Mo4S5SeTe2 (No. 8), 2D sheet, 1L nanosheet; r2SCAN+D3(BJ) (remark: doubtful); E_vac − E_CBM 3.71 eV
Fe2O3 (diiron trioxide) (No. 167), (0001) slab, 6.6 Å thick film; PBE; E_vac − EF 3.88 eV [experiment: Fe2O3 (α, R-3c): work function 5.4 eV (single crystal, (0001) face, polished and annealed)]
MgZnO2 (No. 31), (100) slab, 6.5 Å thick film; HSE06@PBE; calculated band-gap energy 3.98 eV [experiment: Mg0.5Zn0.5O (alloy): band gap 4.5 eV (film, metastable solid solution)]
HfWC (No. 156), (11-20) slab, 7.7 Å thick film; PW91; E_vac − EF 3.03 eV
Fe4Co (No. 87); PBEsol; calculated band-gap energy 0.00 eV
Lu2In3N5 (No. 71); HSE06@PBE; calculated band-gap energy 1.18 eV
Ga4Se3S (No. 156); PBEsol+D3; calculated largest gap near EF 0.902 eV; calculated energy gap between occupied and unoccupied states 0.902 eV
InGaN2 (No. 26), (010) slab, 17.7 Å thick film; PBEsol+D3(BJ); ionization potential 5.21 eV